We ran DFT-PBEsol on tetragonal Pt₃RhCu₂Al₆ [I4mm, #107] (-1% biaxial strain in the (001) plane) and found that its volume per atom is 13.6 A^3/atom. When cubic MgZn₃Te₄ [P4̄3m, #215] is calculated with WC, the volume per atom is 30.1 A^3/atom. We ran DFT-PBEsol on tetragonal ScRhNi₂ [P4/mmm, #123] and found that its vL (polycrystal) is 5.812 km/s, its shear sound speed (polycrystalline) is 3.077 km/s and its Debye characteristic temperature from elastic data is 435.2 K. We ran OFR2 on orthorhombic PbCdSe₂ [Pmc2₁, #26] and found that its heat of formation is -0.53 eV/atom. When monoclinic Hg₃ZnTe₄ [Pm, #6] (-3.6% uniaxial strain along [100], other dimensions held) is calculated with DFT-HSE06, the computed direct gap Eg,dir is 0.591 eV. We ran SCAN on TaHfWMo [F-43m] (remark: doubtful: it includes the strain energy of another functional's geometry) and found that its heat of formation is 0.00 eV/atom. When tetragonal HfZrZnIn [P4mm, #99] (on the lattice of HfTiZnIn) is calculated with HSE03 (remark: without LO-TO splitting), the highest Γ-point phonon frequency is 217 cm^-1. When CaCuAl [P-6m2] is calculated with AM05 (remark: doubtful: it includes the strain energy of another functional's geometry), the total energy with respect to the P6̄2m structure is 81.60 meV atom⁻¹.